Simulation summary

According to GFN1-xTB (tight binding), NaMo6Se8 [R-3] has an average DOS within approximately ±0.4 eV of the Fermi level of 0.911 states/eV per atom.
According to PBE, V₂CoNiSi₈ [R3m] (+2% isotropic strain within the (0001) plane) has an average DOS within approximately ±0.4 eV of the Fermi level of 0.488 states/eV per atom, a strain energy of 10.25 meV/atom and a mean in-plane normal stress in the tension-positive convention of 5.549 GPa.
At the r2SCAN+D3(BJ) level, ScAl₂B₃N₆ [P6̄m2] shows an average DOS within approximately ±0.4 eV of the Fermi level of 0.108 states/eV per atom.
According to r2SCAN+rVV10, TaNb2N3 [C2/m] has an average DOS within approximately ±0.4 eV of the Fermi level of 0.166 states/eV per atom.